Simulation summary

| Compound | Case | Theory | Remark | Stable charge state across the a-In3GaZn2O8 band gap [e] |
|---|---|---|---|---|
| Sn_In point defect close to the interface of amorphous HfO2 on amorphous In3GaZn2O8 | at a depth of 1.8 Å in amorphous In3GaZn2O8 from interface 2, 6-fold coordinated by O | HISS | one site in one model; shallow levels aren't counted | 1 |